Simulation summary

Task: estimate the DFT-r2SCAN result for the monoclinic Sc2Hf3N4(20-3) surface (C2/m).
Answer: work function 2.70 eV

Task: estimate the r2SCAN+rVV10 result for orthorhombic LaY2Te4 (Cmcm).
Answer: formation enthalpy -1.73 eV per atom

Task: estimate the DFT-r2SCAN result for Ni3Ti-type ZrPd3.
Answer: bulk modulus B 187 GPa

Task: estimate the G0W0 with spin-orbit coupling result for monoclinic Sr2MgWO6 (strontium magnesium tungstate) (P21/c).
Answer: calculated VBM–CBM gap 5.08 eV
In the lab, Sr2MgWO6 (phase not stated) shows an optical gap of 3.6 eV (absorption onset, approximate).

Task: estimate the DFT-r2SCAN result for monoclinic Tb5NiS4 (C2/m).
Answer: bulk modulus B 87 GPa

Task: estimate the DFT-r2SCAN result for Dy5Cd (C2/m).
Answer: theoretical density 8.58 g/cc and density of states at the Fermi energy 1.11 per eV per atom

Q: What does r2SCAN+rVV10 give for rhombohedral Tl2ZrBr6 (R-3)?
A: The volume is 31.7 Å^3/atom.

Q: What does DFT-r2SCAN give for the (40-3) surface of Lu15AlO16Se8 (Cm)?
A: The E_surf is 0.74 J/m^2.

Q: What does HSE06+D3 give for orthorhombic NaYHgS3 (Cmcm)?
A: The volume is 22.3 Å^3/atom.

Task: estimate the r2SCAN+rVV10 result for cubic PbOsO3 (Fd-3m).
Answer: maximum local magnetic moment 0.79 μB, saturation magnetisation μ_0M_s 0.00 T, abs(P(E_F)) 0.00 % and ferromagnetic stabilization energy relative to the lowest competing magnetic order -87 meV per magnetic atom

Task: estimate the DFT-r2SCAN result for the tetragonal CuGa5Se8(001) surface (P-42m) (remark: may be polar).
Answer: E_surf 0.40 J/m^2

Task: estimate the r2SCAN+rVV10 result for orthorhombic BiInTe (Pnma).
Answer: formation enthalpy -0.28 eV per atom

Q: What does DFT-r2SCAN give for the (311) surface of BiScO4 (Cmmm)?
A: The E_surf is 0.85 J/m^2.

Task: estimate the DFT-r2SCAN result for tetragonal Y2BiO2 (I4/mmm) (face: (0 0 1)).
Answer: surface energy of the most stable (001) termination 0.89 J/m^2 and work function of the most stable (001) termination 4.88 eV

Task: estimate the DFT-r2SCAN result for monoclinic Sc5SiTe5 (Cm).
Answer: bulk modulus B 55 GPa

Task: estimate the r2SCAN+U, scaled to measurement result for monoclinic Ca2Sb2S5 (P21/c).
Answer: r2SCAN+U-derived photon energy of Mn(II) emission 1.81 eV